At the MACE-MPA-0 (machine-learned potential) level, BiSrBa3Sb (space group Pmmm, #47) ((2+2) SL) shows a V/N of 43 A^3/atom.
According to GFN1-xTB (tight binding), Al2AsP (space group P3m1, #156) ((2+2) SL) has a V/N of 21 A^3/atom.
According to MACE-MPA-0 (machine-learned potential), Zr2GeSiO8 (space group I-4, #82) has a V/N of 11 A^3/atom.
According to DFT (PBE), PdNi (space group P4/mmm, #123) ((3+3) SL) has a V/N of 13 A^3/atom.